DFT results

formula; case; functional; remark; result
H2 on EtCp-precovered Ir(111) (2.5 EtCp/nm²); 1.61 nm² cell; rev-vdW-DF2; it may split as it lands; "q_Bader(ads) -0.01 e; adsorption-induced work function shift Δφ 0.03 eV; highest harmonic vibrational frequency of the adsorbate 4223 1/cm"
BuSH adsorbed on β-Si3N4(0001) with 6.0 F and 6.0 NH per nm²; coverage 0.67 per nm², intact; r2SCAN+rVV10; -; "total Bader charge summed over the adsorbate atoms, net of nuclear charge 0.05 e; shift in the local vacuum level above the surface upon adsorption -0.36 eV"
W(CH3NCH2)/W(110); -; rev-vdW-DF2; -; "q_Bader(ads) -0.69 e; Δφ on adsorption at 1.14 nm² per adsorbate -0.91 eV; highest harmonic vibrational frequency of the adsorbate 3005 1/cm"
SiHCl2/NiSi(111) (Ni/Si termination, Cp precoverage 1.9 nm⁻²); 1.54 nm² cell; rev-vdW-DF2; -; "q_Bader(ads) -0.36 e; adsorption-induced work function shift Δφ 0.41 eV; highest harmonic vibrational frequency of the adsorbate 2147 1/cm"